Calculated properties

Formula, Case, Theory, Lowest optical phonon frequency at Γ (imaginary shown as negative) [1/cm]
hcp metallic silver, +1% equibiaxial strain in (11-20), PET-OMat-S (machine-learned potential), 50.96